Relaxed structures from a DFT study of ZrCp(NMe2)3 adsorbed on bare NiSi(010), in the setting Pnma, whose b is the shortest axis

They can include metastable forms and reference structures, such as a clean host or a free molecule. Learned potentials proposed many of the starting structures, and made any amorphous part.

A slab (C11H23N3Ni80Si80Zr), relaxed in r2SCAN+rVV10 with the first 64 atoms held:
198
Lattice="15.057 0 0 -1.2938 15.0013 0 0 0 31" pbc="T T F"
Si 0.959 0.353 5
Si 8.488 0.353 5
Si 4.033 0.986 5
Si 11.562 0.986 5
Ni 6.283 1.199 5
Ni 13.811 1.199 5
Ni 0.978 2.612 5
Ni 8.506 2.612 5
Si 4.4 4.103 5
Si 11.929 4.103 5
Si -0.054 4.736 5
Si 7.474 4.736 5
Ni 2.195 4.949 5
Ni 9.724 4.949 5
Ni 4.419 6.363 5
Ni 11.947 6.363 5
Si 0.312 7.853 5
Si 7.841 7.853 5
Si 3.386 8.487 5
Si 10.915 8.487 5
Ni 5.636 8.699 5
Ni 13.165 8.699 5
Ni 0.331 10.113 5
Ni 7.859 10.113 5
Si 3.753 11.604 5
Si 11.282 11.604 5
Si -0.701 12.237 5
Si 6.827 12.237 5
Ni 1.548 12.45 5
Ni 9.077 12.45 5
Ni 3.772 13.863 5
Ni 11.3 13.863 5
Ni 2.463 1.138 6.674
Ni 9.991 1.138 6.674
Ni 4.686 2.551 6.674
Ni 12.215 2.551 6.674
Si 6.936 2.764 6.674
Si 14.464 2.764 6.674
Si 2.482 3.398 6.674
Si 10.01 3.398 6.674
Ni 5.904 4.888 6.674
Ni 13.432 4.888 6.674
Ni 0.599 6.302 6.674
Ni 8.127 6.302 6.674
Si 2.848 6.515 6.674
Si 10.377 6.515 6.674
Si 5.922 7.148 6.674
Si 13.451 7.148 6.674
Ni 1.816 8.639 6.674
Ni 9.344 8.639 6.674
Ni 4.04 10.052 6.674
Ni 11.568 10.052 6.674
Si 6.289 10.265 6.674
Si 13.818 10.265 6.674
Si 1.835 10.898 6.674
Si 9.363 10.898 6.674
Ni 5.257 12.389 6.674
Ni 12.785 12.389 6.674
Ni -0.048 13.802 6.674
Ni 7.48 13.802 6.674
Si 2.201 14.015 6.674
Si 9.73 14.015 6.674
Si 5.275 14.649 6.674
Si 12.804 14.649 6.674
Si 8.363 0.48 8.181
Si 11.692 0.864 8.18
Si 11.805 4.23 8.184
Si 0.075 4.633 8.195
Si 0.198 7.96 8.2
Si 3.505 8.373 8.201
Si 3.622 11.72 8.194
Si 6.958 12.114 8.18
Ni 9.179 12.402 8.345
Ni 11.386 13.801 8.348
Si 1.05 0.305 8.411
Si 3.966 1.065 8.414
Ni 13.91 1.149 8.367
Ni 6.222 1.283 8.387
Ni 1.068 2.571 8.395
Ni 8.446 2.717 8.378
Si 4.482 4.042 8.421
Si 7.404 4.828 8.425
Ni 2.295 4.904 8.363
Ni 9.66 5.04 8.376
Ni 4.502 6.31 8.363
Ni 11.896 6.465 8.354
Si 7.926 7.783 8.437
Si 10.855 8.576 8.418
Ni 5.729 8.655 8.359
Ni 13.111 8.779 8.367
Ni 7.948 10.055 8.376
Ni 0.281 10.194 8.353
Si 11.371 11.538 8.421
Si -0.765 12.31 8.419
Ni 1.487 12.531 8.384
Ni 3.706 13.963 8.383
Ni 10.011 1.123 9.61
Ni 12.198 2.563 9.602
Ni 13.441 4.898 9.623
Ni 0.589 6.316 9.647
Ni 4.026 10.065 9.628
Ni 5.271 12.381 9.604
Ni 7.486 13.807 9.585
Ni 1.832 8.617 9.651
Si 14.402 2.864 9.888
Si 10.093 3.362 9.884
Si 2.814 6.558 9.914
Si 13.53 7.129 9.92
Si 6.245 10.351 9.902
Si 1.903 10.854 9.909
Si 9.704 14.085 9.902
Si 5.367 14.611 9.89
Ni 2.53 1.166 10.237
Ni 4.677 2.588 10.237
Si 6.942 2.75 10.165
Si 2.518 3.48 10.196
Ni 5.934 4.882 10.226
Si 10.395 6.456 10.163
Si 5.838 7.152 10.156
Ni 9.426 8.651 10.239
Si 13.855 10.174 10.171
Si 9.293 10.945 10.163
Ni 12.859 12.361 10.245
Ni -0.057 13.863 10.226
Si 2.236 14.027 10.202
Si 12.653 14.623 10.157
Ni 8.107 6.362 10.287
Ni 11.557 10.134 10.257
Si 0.602 0.737 11.432
Ni 8.803 2.387 11.445
Si 8.715 0.054 11.488
Ni 13.493 1.52 11.471
Ni 0.784 2.938 11.524
Ni 1.95 5.259 11.538
Ni 12.271 6.092 11.502
Ni 5.34 9.004 11.483
Ni 0.677 9.847 11.526
Ni 8.77 12.789 11.511
Ni 4.117 13.647 11.474
Ni 6.578 1.044 11.578
Si 11.187 1.213 11.589
Si 12.136 3.78 11.554
Ni 9.992 4.75 11.557
Si -0.376 4.965 11.565
Ni 4.214 6.584 11.586
Si 0.564 7.519 11.612
Si 7.55 8.232 11.559
Si 11.29 8.225 11.624
Ni 13.496 8.501 11.627
Si 3.057 8.631 11.589
Ni 7.636 10.443 11.592
Si 3.981 11.312 11.556
Si -0.327 11.961 11.621
Ni 1.862 12.287 11.562
Si 6.466 12.469 11.569
Ni 11.036 14.185 11.645
Si 7.715 4.522 11.735
Si 10.972 11.959 11.651
Si 4.357 0.839 11.797
Si 4.253 4.289 11.86
H 5.661 6.091 13.284
H 2.475 2.711 13.353
N 3.808 1.062 13.538
N 7.249 4.696 13.545
H 1.688 1.135 13.628
H 7.205 6.816 13.739
H 1.622 14.143 13.693
H 9.139 5.654 13.773
C 2.558 1.758 13.88
C 6.55 5.949 13.902
H 8.688 1.674 13.976
H 5.465 14.831 13.983
Zr 5.674 2.804 14.116
H 9.16 3.915 14.13
H 3.343 14.173 14.095
C 8.572 4.825 14.225
C 2.412 14.731 14.18
H 3.966 5.467 14.255
C 6.847 0.65 14.682
C 7.879 1.613 14.691
H 2.526 4.721 14.93
H 2.527 1.945 14.954
H 6.26 5.929 14.957
C 3.586 4.943 15.123
H 2.137 14.846 15.231
H 8.424 5.074 15.277
N 4.329 3.717 15.419
C 6.001 0.92 15.792
C 7.664 2.47 15.79
H 3.628 5.625 15.984
H 5.149 0.339 16.096
H 8.294 3.282 16.102
C 6.52 2.034 16.474
C 3.8 3.238 16.692
H 2.705 3.316 16.693
H 4.049 2.199 16.887
H 6.122 2.487 17.366
H 4.157 3.85 17.531

A slab (C11H23N3Ni80Si80Zr), relaxed in rev-vdW-DF2 with the first 64 atoms held:
198
Lattice="15.1925 0 0 -1.3054 15.1363 0 0 0 31.279" pbc="T T F"
Si 0.968 0.356 5.045
Si 8.564 0.356 5.045
Si 4.069 0.995 5.045
Si 11.666 0.995 5.045
Ni 6.34 1.21 5.045
Ni 13.935 1.21 5.045
Ni 0.987 2.635 5.045
Ni 8.583 2.635 5.045
Si 4.44 4.14 5.045
Si 12.036 4.14 5.045
Si -0.054 4.779 5.045
Si 7.541 4.779 5.045
Ni 2.215 4.993 5.045
Ni 9.812 4.993 5.045
Ni 4.459 6.42 5.045
Ni 12.055 6.42 5.045
Si 0.315 7.924 5.045
Si 7.912 7.924 5.045
Si 3.417 8.563 5.045
Si 11.013 8.563 5.045
Ni 5.687 8.777 5.045
Ni 13.284 8.777 5.045
Ni 0.334 10.204 5.045
Ni 7.93 10.204 5.045
Si 3.787 11.708 5.045
Si 11.383 11.708 5.045
Si -0.707 12.347 5.045
Si 6.888 12.347 5.045
Ni 1.562 12.562 5.045
Ni 9.159 12.562 5.045
Ni 3.806 13.988 5.045
Ni 11.402 13.988 5.045
Ni 2.485 1.148 6.734
Ni 10.081 1.148 6.734
Ni 4.728 2.574 6.734
Ni 12.325 2.574 6.734
Si 6.998 2.789 6.734
Si 14.594 2.789 6.734
Si 2.504 3.429 6.734
Si 10.1 3.429 6.734
Ni 5.957 4.932 6.734
Ni 13.553 4.932 6.734
Ni 0.604 6.359 6.734
Ni 8.2 6.359 6.734
Si 2.874 6.574 6.734
Si 10.47 6.574 6.734
Si 5.975 7.212 6.734
Si 13.572 7.212 6.734
Ni 1.832 8.717 6.734
Ni 9.428 8.717 6.734
Ni 4.076 10.143 6.734
Ni 11.672 10.143 6.734
Si 6.346 10.357 6.734
Si 13.942 10.357 6.734
Si 1.851 10.996 6.734
Si 9.447 10.996 6.734
Ni 5.304 12.5 6.734
Ni 12.9 12.5 6.734
Ni -0.048 13.926 6.734
Ni 7.547 13.926 6.734
Si 2.221 14.141 6.734
Si 9.818 14.141 6.734
Si 5.323 14.781 6.734
Si 12.919 14.781 6.734
Si 8.537 0.416 8.347
Si 11.724 0.963 8.349
Si 6.94 12.306 8.349
Si 1.024 0.368 8.44
Ni 6.317 1.239 8.426
Ni 13.977 1.202 8.409
Ni 1.023 2.639 8.436
Ni 8.563 2.685 8.434
Si 12.016 4.193 8.366
Si -0.007 4.77 8.377
Ni 2.255 4.98 8.434
Ni 9.792 5.028 8.429
Ni 4.486 6.409 8.42
Ni 12.042 6.46 8.412
Si 0.292 7.969 8.369
Si 3.458 8.552 8.377
Si 11.012 8.609 8.433
Ni 5.719 8.767 8.419
Ni 13.274 8.809 8.415
Ni 0.321 10.235 8.412
Ni 7.961 10.184 8.417
Si 11.424 11.697 8.433
Si 3.754 11.752 8.37
Si -0.718 12.377 8.431
Ni 9.2 12.548 8.396
Ni 1.547 12.59 8.416
Ni 3.78 14.025 8.443
Ni 11.437 13.97 8.395
Si 4.042 1.033 8.451
Si 4.488 4.129 8.45
Si 7.518 4.845 8.465
Si 7.951 7.896 8.466
Ni 7.568 13.919 9.914
Ni 10.111 1.126 9.956
Ni 12.319 2.576 9.965
Si 14.557 2.825 10.047
Si 10.152 3.392 10.03
Ni 13.565 4.94 9.99
Ni 0.588 6.39 9.999
Ni 1.839 8.714 10.001
Ni 4.056 10.169 10
Ni 5.324 12.49 9.969
Si 9.82 14.15 10.049
Si 5.387 14.752 10.024
Si 6.955 2.806 10.114
Si 2.846 6.594 10.05
Si 10.448 6.569 10.133
Si 5.946 7.198 10.14
Si 13.578 7.209 10.075
Si 13.942 10.33 10.146
Si 6.324 10.393 10.054
Si 1.853 10.982 10.068
Si 9.426 11.019 10.135
Ni -0.067 13.947 10.142
Si 12.85 14.752 10.117
Ni 2.537 1.143 10.25
Ni 4.704 2.575 10.185
Si 2.55 3.43 10.165
Ni 5.966 4.915 10.231
Ni 9.467 8.735 10.155
Ni 11.659 10.185 10.179
Ni 12.929 12.482 10.166
Si 2.202 14.15 10.16
Ni 8.166 6.38 10.268
Ni 8.661 2.584 11.533
Si 8.624 0.27 11.649
Si 0.76 0.502 11.614
Ni 6.489 1.185 11.624
Ni 13.842 1.306 11.602
Ni 0.928 2.759 11.604
Ni 9.903 4.921 11.593
Ni 2.213 5.082 11.609
Ni 12.121 6.363 11.62
Ni 4.393 6.497 11.627
Ni 5.621 8.887 11.596
Ni 1.661 12.537 11.649
Ni 9.097 12.681 11.639
Ni 3.932 13.987 11.56
Si 11.575 1.005 11.744
Si 12.053 4.07 11.723
Si -0.076 4.823 11.707
Si 7.794 8.134 11.695
Si 11.143 8.45 11.749
Si 3.362 8.56 11.73
Ni 13.377 8.743 11.674
Ni 0.424 10.166 11.653
Ni 7.873 10.364 11.655
Si 3.807 11.705 11.714
Si 6.817 12.421 11.738
Ni 11.338 14.094 11.68
Si 0.322 7.88 11.751
Si 11.25 11.841 11.76
Si -0.578 12.235 11.751
Si 4.263 0.966 11.905
Si 4.423 4.182 11.918
Si 7.619 4.64 11.855
H 2.487 2.915 13.522
H 5.563 6.191 13.477
N 3.794 1.231 13.69
N 7.21 4.838 13.693
H 1.665 1.344 13.807
H 9.085 5.847 13.92
H 7.105 6.961 13.911
H 1.545 14.459 13.887
H 8.713 1.68 14.113
C 2.557 1.953 14.052
C 6.479 6.064 14.079
H 9.158 4.087 14.217
H 3.85 5.385 14.194
H 3.292 14.446 14.223
H 5.413 15.022 14.196
Zr 5.727 2.875 14.274
C 2.374 15.035 14.342
C 8.544 4.983 14.355
C 7.909 1.657 14.846
C 6.847 0.718 14.885
H 2.539 2.142 15.134
H 6.203 6.023 15.146
H 2.508 4.766 15.169
C 3.591 5.003 15.185
H 3.447 0.026 15.41
H 8.406 5.19 15.427
N 4.375 3.822 15.565
C 7.744 2.547 15.934
H 3.737 5.818 15.921
C 6.032 1.038 16.009
H 8.412 3.35 16.216
H 5.161 0.486 16.345
C 6.598 2.159 16.654
C 3.897 3.442 16.895
H 2.792 3.493 16.927
H 4.182 2.424 17.174
H 6.236 2.646 17.553
H 4.265 4.14 17.672

A slab (C11H23N3Ni80Si80Zr), relaxed in vdW-DF2 with the first 64 atoms held:
198
Lattice="15.6532 0 0 -1.345 15.5953 0 0 0 32.2276" pbc="T T F"
Si 0.997 0.367 5.198
Si 8.824 0.367 5.198
Si 4.193 1.025 5.198
Si 12.02 1.025 5.198
Ni 6.532 1.247 5.198
Ni 14.358 1.247 5.198
Ni 1.017 2.715 5.198
Ni 8.843 2.715 5.198
Si 4.574 4.266 5.198
Si 12.401 4.266 5.198
Si -0.056 4.923 5.198
Si 7.77 4.923 5.198
Ni 2.282 5.145 5.198
Ni 10.109 5.145 5.198
Ni 4.594 6.615 5.198
Ni 12.42 6.615 5.198
Si 0.324 8.164 5.198
Si 8.151 8.164 5.198
Si 3.52 8.823 5.198
Si 11.347 8.823 5.198
Ni 5.859 9.043 5.198
Ni 13.686 9.043 5.198
Ni 0.344 10.514 5.198
Ni 8.17 10.514 5.198
Si 3.902 12.063 5.198
Si 11.729 12.063 5.198
Si -0.729 12.722 5.198
Si 7.097 12.722 5.198
Ni 1.609 12.943 5.198
Ni 9.436 12.943 5.198
Ni 3.921 14.412 5.198
Ni 11.748 14.412 5.198
Ni 2.56 1.183 6.938
Ni 10.387 1.183 6.938
Ni 4.872 2.652 6.938
Ni 12.699 2.652 6.938
Si 7.211 2.873 6.938
Si 15.037 2.873 6.938
Si 2.58 3.533 6.938
Si 10.406 3.533 6.938
Ni 6.138 5.082 6.938
Ni 13.964 5.082 6.938
Ni 0.623 6.552 6.938
Ni 8.449 6.552 6.938
Si 2.961 6.773 6.938
Si 10.788 6.773 6.938
Si 6.157 7.431 6.938
Si 13.984 7.431 6.938
Ni 1.888 8.981 6.938
Ni 9.714 8.981 6.938
Ni 4.2 10.45 6.938
Ni 12.026 10.45 6.938
Si 6.538 10.672 6.938
Si 14.365 10.672 6.938
Si 1.908 11.33 6.938
Si 9.734 11.33 6.938
Ni 5.465 12.88 6.938
Ni 13.291 12.88 6.938
Ni -0.05 14.349 6.938
Ni 7.776 14.349 6.938
Si 2.288 14.57 6.938
Si 10.115 14.57 6.938
Si 5.484 15.229 6.938
Si 13.311 15.229 6.938
Si 1.03 0.426 8.639
Si 8.825 0.427 8.611
Si 12.076 1.021 8.617
Si 12.408 4.32 8.634
Si -0.006 4.945 8.643
Si 0.329 8.211 8.639
Si 3.562 8.841 8.643
Si 11.389 8.845 8.642
Si 3.898 12.111 8.635
Si 11.742 12.094 8.643
Si -0.703 12.722 8.636
Si 7.143 12.713 8.624
Ni 1.615 12.92 8.649
Ni 9.464 12.914 8.648
Ni 11.735 14.418 8.642
Si 4.204 1.046 8.679
Ni 6.531 1.229 8.671
Ni 14.388 1.222 8.656
Ni 0.999 2.74 8.674
Ni 8.81 2.754 8.679
Si 4.605 4.29 8.681
Si 7.781 4.969 8.694
Ni 2.316 5.112 8.687
Ni 10.113 5.131 8.674
Ni 4.571 6.622 8.669
Ni 12.391 6.644 8.656
Si 8.161 8.175 8.679
Ni 5.881 9.016 8.665
Ni 13.704 9.026 8.662
Ni 0.312 10.534 8.664
Ni 8.148 10.517 8.66
Ni 3.882 14.438 8.689
Ni 10.459 1.162 10.329
Ni 12.691 2.692 10.335
Si 7.124 2.914 10.35
Si 10.477 3.471 10.338
Ni -0.081 14.392 10.325
Ni 7.79 14.383 10.281
Si 5.557 15.179 10.339
Ni 4.835 2.686 10.446
Si 14.967 2.912 10.354
Si 2.654 3.478 10.41
Ni 14.021 5.088 10.355
Ni 0.602 6.623 10.381
Si 2.902 6.808 10.361
Si 10.722 6.806 10.379
Si 6.161 7.375 10.389
Si 13.999 7.399 10.389
Ni 1.936 8.984 10.364
Ni 9.775 8.99 10.371
Ni 4.169 10.529 10.368
Ni 12.004 10.516 10.399
Si 6.486 10.723 10.363
Si 14.316 10.682 10.404
Si 1.914 11.294 10.383
Si 9.754 11.306 10.385
Ni 5.518 12.874 10.354
Ni 13.345 12.855 10.386
Si 2.213 14.574 10.382
Si 10.088 14.583 10.364
Si 13.29 15.157 10.373
Ni 2.655 1.154 10.525
Ni 6.187 5.054 10.526
Ni 8.402 6.609 10.506
Ni 8.842 2.743 11.793
Ni 0.987 2.767 11.833
Ni 10.15 5.108 11.834
Ni 3.943 14.49 11.816
Si 0.843 0.461 11.927
Ni 6.63 1.261 11.878
Ni 14.348 1.253 11.87
Ni 2.38 5.149 11.874
Ni 12.4 6.632 11.886
Ni 4.554 6.652 11.878
Ni 13.719 9.039 11.928
Ni 5.872 9.081 11.854
Ni 0.343 10.558 11.926
Ni 8.151 10.621 11.902
Ni 1.642 12.947 11.917
Ni 9.46 12.966 11.912
Ni 11.721 14.454 11.933
Si 8.805 0.43 11.958
Si 12.337 4.337 12.048
Si 0.083 4.885 12.02
Si 8.086 8.363 12.015
Si 12.076 0.967 12.076
Si 0.256 8.268 12.079
Si 3.606 8.768 12.052
Si 11.445 8.752 12.068
Si 3.842 12.201 12.058
Si 11.647 12.163 12.083
Si -0.639 12.668 12.08
Si 7.172 12.727 12.079
Si 7.858 4.829 12.211
Si 4.386 1.031 12.256
Si 4.622 4.308 12.276
H 5.786 6.385 13.923
H 2.6 2.975 13.974
N 3.962 1.318 14.092
N 7.438 5.015 14.093
H 1.821 1.403 14.243
H 9.325 6 14.416
H 7.319 7.146 14.351
H 1.721 14.979 14.385
C 2.692 2.019 14.484
C 6.697 6.258 14.506
H 8.927 1.843 14.571
H 3.469 15.008 14.643
H 6.967 0.017 14.661
Zr 5.899 3.02 14.717
H 9.38 4.246 14.652
H 3.998 5.547 14.661
C 8.774 5.135 14.802
C 2.551 15.572 14.785
C 8.145 1.793 15.312
C 7.095 0.835 15.351
H 2.693 2.191 15.561
H 2.678 4.932 15.649
C 3.749 5.179 15.647
H 6.438 6.196 15.566
H 3.717 0.128 15.851
H 8.604 5.296 15.867
N 4.558 3.991 16.031
C 8.004 2.641 16.442
H 3.903 5.993 16.37
C 6.31 1.103 16.515
H 8.667 3.436 16.73
H 5.469 0.528 16.86
C 6.885 2.208 17.186
C 4.114 3.613 17.395
H 3.018 3.64 17.451
H 4.429 2.612 17.667
H 6.545 2.651 18.106
H 4.494 4.32 18.145
